With LC-ωPBE-D3(BJ)/SMD//B3LYP-D4, we obtain for the aqueous cleavage of the Hf-N bond of Hf(OH)3-NH2 (a cluster model of the oxidised surface of a nitride of Hf) by HF2⁻ (3 further explicit waters, etchant at 1 mol/L, a path on which the metal first binds the new group) (remark: this method missed its lab check; includes the metal's uptake of water; the metal may hold too few waters) a Gibbs energy of the reactant complex relative to the separated reactants (25 °C) of -112.4 kJ/mol, a Gibbs energy of the first transition state relative to the separated reactants (Hf-F forms, 25 °C) of -76.0 kJ/mol, a Gibbs energy of the first intermediate relative to the separated reactants (with the bond whole and a new group other than water on the metal, 25 °C) of -151.3 kJ/mol, a Gibbs energy of the second transition state relative to the separated reactants (Hf-F forms, 25 °C) of -116.5 kJ/mol, a Gibbs energy of the second intermediate relative to the separated reactants (with the bond whole and a new group other than water on the metal, 25 °C) of -180.6 kJ/mol and a Gibbs energy of the third transition state relative to the separated reactants (Hf-N breaks, 25 °C) of -124.7 kJ/mol.